Q: What does transition-state theory on rev-vdW-DF2//r2SCAN+rVV10 give for the reaction O-H* + HfCp2Me2 → O-Hf(C5H5)2Me* + CH4 (HfCp2Me2 = bis(cyclopentadienyl)dimethylhafnium) at a full inhibitor layer of butylphosphonic acid (bound by BuPO3H2 + OH* → PC4H10O3* + H2O; 3.4 per nm²), less one molecule per cell, on amorphous SiO2 with 4.1 OH per nm² (1.45 nm² cell, gas at 10 Pa) (remark: not checked against measurements; a higher saddle may lie on the way; one patch of a glass that a learned potential made; the slab has a lower form; with estimated vibrations)?
A: The log10 of the rate constant of the reaction from the adsorbed state in s⁻¹ (250 °C) is 2.4.